Calculated properties

Calculations on HfGeSi4N8 in Pm, no. 6 with PET-OMat-S (machine-learned potential) (remark: doubtful: the cell and its end members may not have kept one structure) yield an energy of mixing ΔE_mix (reference states: GeSi2N4 and HfSi2N4, both in space group Pm) of 21.71 meV/atom.